Computed values

the gas-phase dissociative electron attachment e⁻ + GeMe3Et → GeMe3 + C2H5⁻
functional: CCSD(T)//ωB97X-D3(BJ)
remark: not checked against measurements
thermochemical threshold energy at 0 K: 3.57 eV

amorphous mixed oxide of indium, gallium and zinc in the atomic proportions 3:1:2, O atom (bonded to 1 In, 1 Ga and 2 Zn; to 1 In, 1 Ga and 1 Zn without the defect; 3.69 Å from the defect) at an O vacancy holding one H (charge -1; as H on metal; the missing O was bonded to 1 In and 2 Zn; nearest metals Zn at 1.8 Å, In at 1.9 Å, Zn at 1.9 Å, In at 3.1 Å and Ga at 3.5 Å)
functional: r2SCAN
remark: such values missed their lab check; a learned potential made the glass; it may ionize in a larger cell; metals trap two of the electrons, and in HSE06 such forms are almost never as stable as charge +1
quadrupole coupling C_Q of ¹⁷O: 3.99 MHz
field-gradient asymmetry η: 0.51

amorphous In-Zn oxide (In:Zn = 1:1), O atom (neighbours Zn at 1.92 Å (which has 4 O), Zn at 2.01 Å (4 O), In at 2.22 Å (5 O), In at 2.27 Å (6 O)), defect-free, quenched sample 7
functional: r²SCAN ΔSCF
remark: not checked against measurements; a learned potential made the glass
core-level O 1s binding-energy shift (relative to its element's mean in the defect-free film): -0.21 eV

InAlP2 (P-4m2) with 6.25% Se substitution for P (1.4×10²¹ cm⁻³), ordered alloy, periodic array of neutral dopants, at the undoped r2SCAN lattice, site symmetry mm2
functional: r2SCAN
remark: not checked against measurements
mean nearest-neighbor distance of Se: 2.630 Å
shortest nearest-neighbor distance of Se: 2.526 Å
longest nearest-neighbor distance of Se: 2.734 Å
displacement of Se from the lattice site: 0.00 Å
mean nearest-neighbor distance of the replaced atom in the undoped host: 2.463 Å

amorphous In-Ga-O with In:Ga = 2:1, O atom (bonded to 4 In and 1 Ga; 2.94 Å from the defect) at interstitial H (charge -1; as H on metal; nearest metals Ga at 1.6 Å, In at 2.1 Å, In at 2.6 Å, In at 3.2 Å and In at 3.5 Å)
functional: LAK on r²SCAN geometries
remark: such values missed their lab check; a learned potential made the glass; usually not the lowest form at this charge; the sign means little, as η is near 1
quadrupole coupling C_Q of ¹⁷O: -2.39 MHz

the aqueous cleavage of the Si-C bond of Si(OH)2-CH2 in the ring Si(OH)2CH2(SiH2CH2) (a cluster model of SiC or SiCO) by OH⁻, 3 further explicit waters, etchant at 1 mol/L, associative path
functional: LC-ωPBE-D3(BJ)/SMD//B3LYP-D4
remark: this method missed its lab check
Gibbs energy barrier at 25 °C (largest rise from the reactants or any minimum reached first): 56.9 kJ/mol
log10 of the Eyring rate per bond in s⁻¹ (25 °C, 1 mol/L of etchant): 2.8

dissociative electron attachment to gas-phase SbCl3(py) yielding Cl⁻ and SbCl2(py), py: pyridine
functional: r²SCAN-D4//ωB97X-D3(BJ)
remark: not checked against measurements
thermochemical threshold energy at 0 K: -0.08 eV

amorphous Ga-Zn-O with Ga:Zn = 2:1, Zn atom (bonded to 4 O at 1.89 to 1.98 Å), quenched sample no. 6, free of defects
functional: r2SCAN
remark: such values missed their lab check; a learned potential made the glass
quadrupole coupling C_Q of ⁶⁷Zn: 19.7 MHz
field-gradient asymmetry η: 0.88

Si, Te_Si–Ge_Si, charge +1, spin 1/2, about C3v symmetry, nucleus: Si with 4 Si at 2.35 to 2.36 Å, 10.06 Å from the atom with the most spin, mean of 3 alike
functional: HSE06
remark: probably depends on the cell's size; sensitive to the k-mesh
net spin on the atom (in its Voronoi cell): 0.005 electrons
net s spin on the atom (in its PAW sphere): 0.002 electrons
net p spin on the atom (in its PAW sphere): 0.001 electrons

amorphous mixed oxide of indium, gallium and zinc in the atomic proportions 2:3:1, O atom (bonded to 3 In and 1 Ga; 2.55 Å from the defect) at an O vacancy holding one H (charge +1; as H on metal; the missing O was bonded to 3 In and 1 Ga; nearest metals In at 2.3 Å, In at 2.4 Å, Ga at 2.4 Å, In at 2.5 Å and Ga at 2.8 Å)
functional: r2SCAN
remark: not checked against measurements; a learned potential made the glass; without the cell's charged background, about 0.2 eV higher per unit of positive charge; with the core hole its sign may differ
initial-state O 1s binding-energy shift (relative to its element's mean in the defect-free film): 0.13 eV
initial-state O 1s binding-energy shift (relative to the same atom without the defect): 0.20 eV

NH3-assisted hydrolysis of the Si–H bond of the silicon cluster model Si(SiH3)2(OH)-H in aqueous solution, microsolvated by 3 extra waters, 1 mol/L etchant, associative route
functional: DLPNO-CCSD(T)/CBS//B3LYP-D4 plus ωB97M-V/SMD solvation
remark: this method missed its lab check; rough, as its top isn't a saddle
Gibbs energy barrier at 25 °C (largest rise from the reactants or any minimum reached first): 88.6 kJ/mol
log10 of the Eyring rate per bond in s⁻¹ (25 °C, 1 mol/L of etchant): -2.7

adsorbed H atom on the Si-terminated (011) surface of PtSi (cell axes b < a < c) carrying 12.7 preadsorbed Pt per nm², 1.58 nm² of surface per periodic cell
functional: rev-vdW-DF2
remark: the surface itself rearranges; the layer rearranges into a lower form than its reference; the layer has a lower arrangement that the search missed; the layer is metastable
net Bader charge on the adsorbate: -0.07 e
highest harmonic wavenumber of the adsorbate: 1353 cm-1

amorphous In-Zn-O with In:Zn = 2:1, In atom (neighbours O at 2.09, 2.12, 2.15, 2.21 and 2.28 Å; nearest metal Zn at 3.25 Å; 2.61 Å from the defect) at interstitial H (charge +1; as a hydroxyl; nearest metals In at 2.6 Å, In at 2.6 Å, In at 2.6 Å, In at 2.7 Å and Zn at 2.8 Å)
functional: HSE06 on r²SCAN geometries
remark: such values missed their lab check, which had only other elements; a learned potential made the glass; includes a lasting rearrangement of the glass
quadrupole coupling C_Q of ¹¹⁵In: 153 MHz
field-gradient asymmetry η: 0.49

corundum (Al2O3), Y_Al–Si_Al, charge 0, spin 1/2, about C3 symmetry, nucleus: Y with 6 O at 2.14 to 2.17 Å, part of the defect, 2.78 Å from the atom with the most spin
functional: PBEsol on HSE06 geometries
remark: this charge is never the stable one
net spin on the atom (in its Voronoi cell): 0.065 electrons

conversion of adsorbed (CH3)2NNH2 to adsorbed CH3N(CH2)NH2 plus adsorbed hydrogen on Ru(0001) covered beforehand by 1.3 DMPD per nm², 1.59 nm² cell, dmpd: 2,4-dimethylpentadienyl
functional: harmonic transition-state theory on optB88-vdW//rev-vdW-DF2
remark: the same calculation in rev-vdW-DF2 missed its lab check on clean surfaces' barriers; may be too fast, as any rise to the separated fragments isn't counted
log10 of the forward rate constant in s⁻¹ (200 °C): 5.9
log10 of the forward rate constant in s⁻¹ (300 °C): 7.0
log10 of the forward rate constant in s⁻¹ (400 °C): 7.9

polar orthorhombic (Pca21) Hf0.5Zr0.5O2, in-plane lattice fixed to the polar phase's (011) plane at +1% biaxial strain, most stable orientation of this phase, one Hf16Zr16O64 special quasirandom structure
functional: r²SCAN+rVV10
remark: not checked against measurements
energy relative to the polar Pca21 film: 0.0 meV per formula unit

cubic Y2O3, Co_Y defect, Y site type: 6 × O at mean 2.28 Å, spin polarization 3 μB at q = +1 and 4 μB at q = 0, metastable minimum used for q = +1
functional: DD-r²SCAN
remark: the same atoms are lower as another defect; the host also self-traps holes; such barriers missed their lab check, and real ones can be far lower
Marcus capture barrier (hole capture at charge 0): 0.00 eV

clean (111) surface of copper, band of the bend of NH bonded to C and two Cu (mixed with the skeletal bend at CH bonded to two C; skeletal bend at C bonded to two C and N; the 4th highest in wavenumber of 4 such; one mode per cell) at the reacting site after the step aniline → NHPh* + H* (aniline dissociates at a bond to H), cell covering 0.9 square nanometres
functional: PBEsol
remark: not checked against measurements; the product may have lower forms
infrared intensity (per cell, field normal to the surface): 0.3 km/mol

bare, unpassivated (-111) surface of the monoclinic polymorph of HfO2, intact adsorbed SiH3(NiPr2), θ = 0.76 nm⁻²
functional: r²SCAN on r²SCAN+rVV10 geometries
remark: at best metastable, as a reacted form is lower
shift of the vacuum level by the adsorbate (relative to the adsorbate-free surface): -0.30 eV

amorphous In-Ga-O with In:Ga = 1:5, O atom (bonded to 3 Ga at 1.80 to 2.04 Å), quenched sample no. 7, free of defects
functional: HSE06 on r²SCAN geometries
remark: such values missed their lab check; a learned potential made the glass
quadrupole coupling C_Q of ¹⁷O: 5.80 MHz

monoclinic ZrO2, Y_Zr–Ge_Zr, charge 0, spin 1/2, about C1 symmetry, nucleus: Ge with 6 O at 1.86 to 2.02 Å, part of the defect, 2.87 Å from the atom with the most spin
functional: r²SCAN on HSE06 geometries
remark: a lower, rearranged state exists
quadrupole coupling eQVzz/h of ⁷³Ge: -4.26 MHz
net spin on the atom (in its Voronoi cell): -0.005 electrons

first transition state in the aqueous cleavage of the Ge-O bond of Ge(SiH3)3-OH (a cluster model of SiGe) by OH⁻, 3 further explicit waters, etchant at 1 mol/L, associative path; at this point: Ge-O forms and H transfer
functional: ωB97M-V/SMD//B3LYP-D4
Ge-O Wiberg bond order (bond to the leaving group): 0.65
intrinsic atomic orbital charge on the central Ge: 0.33 e
intrinsic atomic orbital charge on the leaving O: -0.92 e
Ge-O Wiberg bond order (forming bond): 0.10

SiH3CH3* on Si-terminated NbSi2(10-12) precovered by N(CH3)2* at 3.9 nm⁻², 1.53 nm² of surface per periodic cell
functional: optB88-vdW//rev-vdW-DF2
remark: the same calculation in rev-vdW-DF2 missed its lab check on clean surfaces; an adsorbed state may be short-lived; it binds differently on the clean surface
change in adsorption energy from the clean surface (positive if weaker): 0.30 eV

amorphous Ga-Zn oxide (Ga:Zn = 1:1), Zn atom (bonded to 3 O and 1 H; to 4 O without the defect; 1.67 Å from the defect) at an O vacancy holding one H (charge +1; as H on metal; the missing O was bonded to 2 Ga and 1 Zn; nearest metals Ga at 1.5 Å, Ga at 2.1 Å, Zn at 2.3 Å, Ga at 3.3 Å and Ga at 3.4 Å)
functional: HSE06 on r²SCAN geometries
remark: such values missed their lab check; a learned potential made the glass
quadrupole coupling C_Q of ⁶⁷Zn: -24.6 MHz

interstitial Ti impurity in hydrogenated silicon nitride dielectric (amorphous SiN:H, [H] = 20 at.%), in charge state +1, mean value across supercells
functional: r2SCAN
remark: not checked against measurements; the glass is a bond-switching model; charge or spin leaves the guest in some cells; a lower path may be missing
barrier to migrate 10 Å from its lowest site: 3.49 eV

one-OH-one-H-per-dimer Ge(100)-(2×1) with all OH on the same side of the row, after 0.8 nm⁻² of the OH is displaced by Cl, simulation cell with a 1.28 nm² cross-section parallel to the surface
functional: HSE06//r²SCAN+rVV10
remark: r2SCAN+rVV10 missed its lab check on level shifts
highest occupied level of the slab's upper half (relative to vacuum): -5.57 eV
lowest unoccupied level of the slab's upper half (relative to vacuum): -3.83 eV

substrate-free 1L 2H-WSe2 with one As adatom
functional: dielectric-dependent range-separated hybrid r²SCAN
most stable charge with Fermi level in mid gap: 0.00 e
highest stable charge: 1 e
lowest stable charge: -1 e

amorphous InGaZnO4 surface bearing 6.9 OH groups per nm², reaction O-Hf(C5H5)(NMe2)2* + H2O → O-Hf(C5H5)(NMe2)(OH)* + HNMe2 (co-reactant's ligand exchange; following O-H* + HfCp(NMe2)3 → O-Hf(C5H5)(NMe2)2* + HNMe2; the grafted Hf is bonded to two O of the surface), cell cross-section 1.16 nm² parallel to the surface
functional: transition-state theory on rev-vdW-DF2//r²SCAN+rVV10
remark: r2SCAN+rVV10 missed its lab check on barriers; a higher saddle may lie on the way; a lower path may exist; one patch of a glass that a learned potential made; the products lie above the transition state; the saddle may be that of another motion
log10 of the rate constant of crossing the barrier in s⁻¹ (from the adsorbed state, 300 °C): 8.1
log10 of the rate constant of crossing the barrier in s⁻¹ (from the adsorbed state, 400 °C): 9.0

elementary step Ir(acac)* + O* → Ir(CH3C(O)CHC(CH2)O)* + OH* on the Ir(100) surface, acac: acetylacetonate
functional: r²SCAN+rVV10//rev-vdW-DF2
remark: this method puts whole depositions too far uphill
reaction energy (each species adsorbed separately): -0.67 eV

cyclo[CH2CH2CH2CHCH2CH2CHCH] adsorbed on the mixed Al/Cu termination of θ-CuAl2(101)
functional: RPBE//rev-vdW-DF2
remark: the same calculation in rev-vdW-DF2 missed its lab check
formation energy (against CH4(g) and H2(g)): 8.84 eV

GaN:Sn (P63mc, [Sn] = 1.2×10²¹ cm⁻³, 2.78% of N sites), neutral dopants in a periodic supercell, undoped r2SCAN lattice parameters, without SOC
functional: r2SCAN
remark: not checked against measurements
calculated mean energy of the second-lowest minority-spin Sn p level in the gap (above the valence band edge): 1.94 eV
calculated bottom of the second-lowest minority-spin Sn p level in the gap (above the valence band edge): 1.77 eV
calculated top of the second-lowest minority-spin Sn p level in the gap (above the valence band edge): 2.20 eV
filling of the second-lowest minority-spin Sn p level in the gap: 31 %
share on Sn of the second-lowest minority-spin Sn p level in the gap: 34 %

a shorted capacitor of polar (Pca21) ZrO2 (111) between Co(0001) electrodes, 6 cation planes thick, hcp Co strained to fit the film, abrupt single-domain model, polarization counted from cubic fluorite
functional: r²SCAN+rVV10
remark: not checked against measurements
mean out-of-plane polar cation-anion offset in the bulk: 0.17 Å